{"compound": "monoclinic Pd₈In₂Sb", "space_group": "C2/m", "method": "r²SCAN", "Pd 4d projected DOS at the Fermi level (states/eV per Pd atom)": 0.31, "In 5s projected DOS at the Fermi level (states/eV per In atom)": 0.091, "In 5p projected DOS at the Fermi level (states/eV per In atom)": 0.36, "Sb 5s projected DOS at the Fermi level (states/eV per Sb atom)": 0.088, "Sb 5p projected DOS at the Fermi level (states/eV per Sb atom)": 0.48}
{"compound": "monoclinic La₈CoAu₂", "space_group": "C2/m", "method": "r²SCAN", "La 5d projected DOS at the Fermi level (states/eV per La atom)": 0.99, "La 4f projected DOS at the Fermi level (states/eV per La atom)": 0.11, "Co 3d projected DOS at the Fermi level (states/eV per Co atom)": 0.27, "Au 5d projected DOS at the Fermi level (states/eV per Au atom)": 0.057}
{"compound": "orthorhombic Sc₃NiZn", "space_group": "Cmcm", "method": "r²SCAN", "Sc 3d projected DOS at the Fermi level (states/eV per Sc atom)": 0.75, "Ni 3d projected DOS at the Fermi level (states/eV per Ni atom)": 0.44, "Zn 3d projected DOS at the Fermi level (states/eV per Zn atom)": 0.015}
{"compound": "monoclinic Rb₃PtP₂", "space_group": "C2/c", "method": "r2SCAN+rVV10", "Pt 5d projected DOS at the Fermi level (states/eV per Pt atom)": 0.14, "P 3p projected DOS at the Fermi level (states/eV per P atom)": 0.23}
{"compound": "hexagonal Zr₆ZnGa₂", "space_group": "P6̄2m", "method": "r²SCAN", "Zr 4d projected DOS at the Fermi level (states/eV per Zr atom)": 1.26, "Zn 3d projected DOS at the Fermi level (states/eV per Zn atom)": 0.031, "Ga 4s projected DOS at the Fermi level (states/eV per Ga atom)": 0.016, "Ga 4p projected DOS at the Fermi level (states/eV per Ga atom)": 0.38}
{"compound": "rhombohedral Y₂ZrCo₉", "space_group": "R3̄m", "method": "r²SCAN", "Y 4d projected DOS at the Fermi level (states/eV per Y atom)": 0.40, "Zr 4d projected DOS at the Fermi level (states/eV per Zr atom)": 0.95, "Co 3d projected DOS at the Fermi level (states/eV per Co atom)": 1.16}
{"compound": "cubic Ti₃PSe₃", "space_group": "I4₁32", "method": "r²SCAN", "Ti 3d projected DOS at the Fermi level (states/eV per Ti atom)": 0.49, "P 3p projected DOS at the Fermi level (states/eV per P atom)": 0.015, "Se 4p projected DOS at the Fermi level (states/eV per Se atom)": 0.10}
{"compound": "tetragonal CaPt₄Si₂", "space_group": "P4₂/mnm", "method": "r²SCAN", "Ca 3d projected DOS at the Fermi level (states/eV per Ca atom)": 0.27, "Pt 5d projected DOS at the Fermi level (states/eV per Pt atom)": 0.34, "Si 3p projected DOS at the Fermi level (states/eV per Si atom)": 0.43}
{"compound": "tetragonal Rh₃PdAl₄", "space_group": "P4/mmm", "method": "r²SCAN", "Rh 4d projected DOS at the Fermi level (states/eV per Rh atom)": 0.39, "Pd 4d projected DOS at the Fermi level (states/eV per Pd atom)": 0.27, "Al 3p projected DOS at the Fermi level (states/eV per Al atom)": 0.19}
{"compound": "Zr2MnGa8", "space_group": "P4/mmm", "method": "r²SCAN", "Zr 4d projected DOS at the Fermi level (states/eV per Zr atom)": 0.48, "Mn 3d projected DOS at the Fermi level (states/eV per Mn atom)": 0.62, "Ga 4s projected DOS at the Fermi level (states/eV per Ga atom)": 0.071, "Ga 4p projected DOS at the Fermi level (states/eV per Ga atom)": 0.17}
{"compound": "tetragonal MgPt₇In₂P₂", "space_group": "I4/mmm", "method": "r²SCAN", "Pt 5d projected DOS at the Fermi level (states/eV per Pt atom)": 0.24, "In 5s projected DOS at the Fermi level (states/eV per In atom)": 0.12, "In 5p projected DOS at the Fermi level (states/eV per In atom)": 0.42, "P 3p projected DOS at the Fermi level (states/eV per P atom)": 0.32}
{"compound": "orthorhombic La₄PtCu₃", "space_group": "Pmm2", "method": "r²SCAN", "La 5d projected DOS at the Fermi level (states/eV per La atom)": 1.14, "La 4f projected DOS at the Fermi level (states/eV per La atom)": 0.11, "Pt 5d projected DOS at the Fermi level (states/eV per Pt atom)": 0.15, "Cu 3d projected DOS at the Fermi level (states/eV per Cu atom)": 0.075}
{"compound": "orthorhombic Zr₄BS₃", "space_group": "Cmmm", "method": "r²SCAN", "Zr 4d projected DOS at the Fermi level (states/eV per Zr atom)": 0.68, "B 2p projected DOS at the Fermi level (states/eV per B atom)": 0.038, "S 3p projected DOS at the Fermi level (states/eV per S atom)": 0.053}
{"compound": "monoclinic Ag₈Zn₂Al", "space_group": "C2/m", "method": "r²SCAN", "Ag 4d projected DOS at the Fermi level (states/eV per Ag atom)": 0.040, "Zn 3d projected DOS at the Fermi level (states/eV per Zn atom)": 0.004, "Al 3p projected DOS at the Fermi level (states/eV per Al atom)": 0.52}
{"compound": "hexagonal K₅V₃Cl₁₂", "space_group": "P6̄2m", "method": "r2SCAN+U+rVV10", "V 3d projected DOS at the Fermi level (states/eV per V atom)": 2.07, "Cl 3p projected DOS at the Fermi level (states/eV per Cl atom)": 0.078}
{"compound": "cubic Pr₄As₃", "space_group": "I4̄3d", "method": "r2SCAN+rVV10", "Pr 5d projected DOS at the Fermi level (states/eV per Pr atom)": 1.43, "As 4s projected DOS at the Fermi level (states/eV per As atom)": 0.010, "As 4p projected DOS at the Fermi level (states/eV per As atom)": 0.19}
{"compound": "orthorhombic LaMg₂Pd", "space_group": "Cmcm", "method": "r²SCAN", "La 5d projected DOS at the Fermi level (states/eV per La atom)": 1.05, "La 4f projected DOS at the Fermi level (states/eV per La atom)": 0.10, "Pd 4d projected DOS at the Fermi level (states/eV per Pd atom)": 0.10}
{"compound": "rhombohedral BaGaF₆", "space_group": "R3̄m", "method": "r²SCAN", "Ba 5d projected DOS at the Fermi level (states/eV per Ba atom)": 0.010, "Ga 4s projected DOS at the Fermi level (states/eV per Ga atom)": 0.00, "Ga 4p projected DOS at the Fermi level (states/eV per Ga atom)": 0.006, "F 2p projected DOS at the Fermi level (states/eV per F atom)": 0.75}
{"compound": "monoclinic Li₂ScPaTe₄", "space_group": "P2/m", "method": "r2SCAN+rVV10", "Sc 3d projected DOS at the Fermi level (states/eV per Sc atom)": 0.77, "Pa 6d projected DOS at the Fermi level (states/eV per Pa atom)": 0.28, "Pa 5f projected DOS at the Fermi level (states/eV per Pa atom)": 1.35, "Te 5s projected DOS at the Fermi level (states/eV per Te atom)": 0.003, "Te 5p projected DOS at the Fermi level (states/eV per Te atom)": 0.038}
{"compound": "tetragonal Sr₂Zn₃In₄Ga", "space_group": "P4̄m2", "method": "r²SCAN", "Sr 4d projected DOS at the Fermi level (states/eV per Sr atom)": 0.34, "Zn 3d projected DOS at the Fermi level (states/eV per Zn atom)": 0.009, "In 5s projected DOS at the Fermi level (states/eV per In atom)": 0.041, "In 5p projected DOS at the Fermi level (states/eV per In atom)": 0.41, "Ga 4s projected DOS at the Fermi level (states/eV per Ga atom)": 0.056, "Ga 4p projected DOS at the Fermi level (states/eV per Ga atom)": 0.22}
{"compound": "monoclinic Ni₂PdPt₂", "space_group": "C2/m", "method": "r²SCAN", "Ni 3d projected DOS at the Fermi level (states/eV per Ni atom)": 1.10, "Pd 4d projected DOS at the Fermi level (states/eV per Pd atom)": 0.59, "Pt 5d projected DOS at the Fermi level (states/eV per Pt atom)": 0.64}
{"compound": "orthorhombic Ca₂LaPt₃", "space_group": "Cmmm", "method": "r²SCAN", "Ca 3d projected DOS at the Fermi level (states/eV per Ca atom)": 0.23, "La 5d projected DOS at the Fermi level (states/eV per La atom)": 0.58, "La 4f projected DOS at the Fermi level (states/eV per La atom)": 0.042, "Pt 5d projected DOS at the Fermi level (states/eV per Pt atom)": 0.11}
{"compound": "Ca2YPt4Ga3", "space_group": "P-4m2", "method": "r²SCAN", "Ca 3d projected DOS at the Fermi level (states/eV per Ca atom)": 0.35, "Y 4d projected DOS at the Fermi level (states/eV per Y atom)": 0.70, "Pt 5d projected DOS at the Fermi level (states/eV per Pt atom)": 0.25, "Ga 4s projected DOS at the Fermi level (states/eV per Ga atom)": 0.047, "Ga 4p projected DOS at the Fermi level (states/eV per Ga atom)": 0.48}
{"compound": "tetragonal Sr₂MgIr₃As₄", "space_group": "P4̄m2", "method": "r²SCAN", "Sr 4d projected DOS at the Fermi level (states/eV per Sr atom)": 0.30, "Ir 5d projected DOS at the Fermi level (states/eV per Ir atom)": 0.73, "As 4s projected DOS at the Fermi level (states/eV per As atom)": 0.046, "As 4p projected DOS at the Fermi level (states/eV per As atom)": 0.35}